When Zn2NiRe2TeO14 in No. 163 is calculated with r²SCAN+rVV10, the density ρ is 6.06 g cm⁻³, the decomposition energy ΔE_d (compound minus competing phases) is 11 meV/atom and the atomisation energy per atom is 4.82 eV/atom.
When Hf2N3 in No. 206 is calculated with r2SCAN, the formation energy is -1.52 eV/atom.